aqueous [Ta(C6H4O2)(OH)3(H2O)] (octahedral, singlet, ligand bound by 2 phenolic O; ligand, in any protonation state: catecholate) was studied in ωB97M-V/SMD//B3LYP-D4 with 12 explicit outer waters, where its total IAO charge of the explicit outer hydration shell equals 0.11 e. the [ReO<sub>3</sub>(HO<sub>2</sub>)(H<sub>2</sub>O<sub>2</sub>)(H<sub>2</sub>O)] species in an aqueous medium (octahedral, singlet, ligand bound by 1 O and 1 OH, protonated at O ×2 and coordinated O; ligand, in any protonation state: peroxide) was studied in ωB97M-V/SMD//B3LYP-D4 with 12 explicit outer waters, where its total IAO charge of the explicit outer hydration shell equals 0.29 e. aqueous [NbOCl(OH)3(H2O)]⁻ (octahedral, singlet) was studied in ωB97M-V/SMD//B3LYP-D4 with 12 explicit outer waters, where its total IAO charge of the explicit outer hydration shell equals -0.09 e. [Fe(NH<sub>2</sub>OH)(OH)(H<sub>2</sub>O)<sub>4</sub>]⁺(aq) (octahedral, quintet, ligand bound by 1 amine N, protonated at O on N; ligand, in any protonation state: hydroxylamine) was studied in ωB97M-V/SMD//B3LYP-D4 with 12 explicit outer waters, where its total IAO charge of the explicit outer hydration shell equals 0.16 e. Within ωB97M-V/SMD//B3LYP-D4 with 12 explicit outer waters, [VOCl(H<sub>2</sub>O)<sub>4</sub>]⁺(aq) (octahedral, one unpaired electron) is found to have a total IAO charge of the explicit outer hydration shell of 0.54 e. Within ωB97M-V/SMD//B3LYP-D4 with 12 explicit outer waters, the dication [Co(CH<sub>4</sub>N<sub>2</sub>S)(H<sub>2</sub>O)<sub>5</sub>]²⁺ in water (octahedral, quartet, ligand bound by 1 S; ligand, in any protonation state: thiourea) (remark: a structure keeps a stray imaginary mode) is found to have a total IAO charge of the explicit outer hydration shell of 0.51 e.